Calculated properties

Calculations on SnSSe [#10] (+3% uniaxial strain along [001]) with PBE+D3(BJ) yield a longest Se–neighbour distance in the first coordination sphere of 2.743 Å and a strain averaged over the two transverse directions of -0.951 %. With GGA-PBE, we obtain for Cd2Hg2S2TeSe [Pm] (+2.4% uniaxial strain along [001]) a longest Se–neighbour distance in the first coordination sphere of 2.751 Å and a strain averaged over the two transverse directions of -0.823 %. With r2SCAN+D3(BJ), we obtain for zirconium triselenide [#11] (+0.75% uniaxial strain along [100]) a longest Se–neighbour distance in the first coordination sphere of 2.899 Å and a strain averaged over the two transverse directions of -0.117 %. Calculations on SnGeS3Se [#1] (+3% biaxial strain in the (001) plane) with r²SCAN yield a longest Se–neighbour distance in the first coordination sphere of 2.541 Å and an ε⊥ (normal to the (001) plane) of -3.410 %. Calculations on Se [Pmma] (-1.2% biaxial strain in the (100) plane) with GGA-PBEsol yield a longest Se–neighbour distance in the first coordination sphere of 2.959 Å and an ε⊥ (normal to the (100) plane) of 1.639 %. With GGA-PBE, we obtain for Pb4Zn2SeTe5 [#6] (-1% uniaxial strain along [100]) a longest Se–neighbour distance in the first coordination sphere of 3.166 Å and a strain averaged over the two transverse directions of 0.256 %. Calculations on Ge4SSe3 [#6] (+0.5% uniaxial strain along [001]) with rev-vdW-DF2 yield a longest Se–neighbour distance in the first coordination sphere of 2.603 Å and a strain averaged over the two transverse directions of -0.077 %. Calculations on Cs2CuNbSe4 [#70] (+1.5% uniaxial strain along [001]) with GGA-PBEsol yield a longest Se–neighbour distance in the first coordination sphere of 2.424 Å and a strain averaged over the two transverse directions of -0.317 %. With GGA-PBE, we obtain for CdZnSSe [#25] (+0.8% uniaxial strain along [001]) a longest Se–neighbour distance in the first coordination sphere of 2.655 Å and a strain averaged over the two transverse directions of -0.317 %. With PBE+D3(BJ), we obtain for Zr2Sn3Se10 [#12] (+3% biaxial strain in the (100) plane) a longest Se–neighbour distance in the first coordination sphere of 2.786 Å and an ε⊥ (normal to the (100) plane) of -2.907 %. With GGA-PBEsol, we obtain for SnGeSeTe [Amm2] a longest Se–neighbour distance in the first coordination sphere of 3.167 Å. Calculations on In4Te2SeS [#8] (-1.5% biaxial strain in the (100) plane) with GGA-PBE yield a longest Se–neighbour distance in the first coordination sphere of 2.656 Å and an ε⊥ (normal to the (100) plane) of 1.510 %. Calculations on Cd4Se2STe [#25] (+3% uniaxial strain along [100]) with r²SCAN yield a longest Se–neighbour distance in the first coordination sphere of 2.679 Å and a strain averaged over the two transverse directions of -1.105 %. With GGA-PBE, we obtain for TeSe5 [C2] (at 3 GPa) a longest Se–neighbour distance in the first coordination sphere of 2.678 Å and a relative change in volume ΔV/V0 of -15.54 %. Calculations on petříčekite (copper diselenide) (-1.6% biaxial strain in the (001) plane) with GGA-PBEsol yield a longest Se–neighbour distance in the first coordination sphere of 2.525 Å and an ε⊥ (normal to the (001) plane) of 1.902 %. Calculations on ZrPtSe4 [P2/m] (at 6 GPa) with PBE+D3(BJ) yield a longest Se–neighbour distance in the first coordination sphere of 2.658 Å and a relative change in volume ΔV/V0 of -10.80 %.